ZrSSe (S-Zr-Se from the top) on PtSe2 in the AbC BcA stacking, sites labeled bottom to top, uppercase for anions and lowercase for cations, strained to the same lattice parameter by rev-vdW-DF2 (remark: not checked against measurements) => VBM relative to the vacuum level above -5.775 eV, CBM energy referenced to the top-surface vacuum level -5.342 eV
bilayer of GaSe-type Ga2SSe (Se-Ga-Ga-S from the bottom) on SnS2 in AbC AccA stacking, sites labeled bottom to top, uppercase for anions and lowercase for cations, strained to the same lattice parameter by r2SCAN+rVV10 (remark: not checked against measurements) => valence band edge vs. the vacuum level above the top surface (at 0.24 of the way along Γ→K) -6.300 eV, VBM weight on layer 1 from the bottom 7 %, VBM weight on layer 2 from the bottom 93 %, CB edge position (M point) vs. top vacuum level -5.323 eV, projected weight of the lowest-energy conduction band state on layer 1 from the bottom 97 %, projected weight of the lowest-energy conduction band state on layer 2 from the bottom 3 %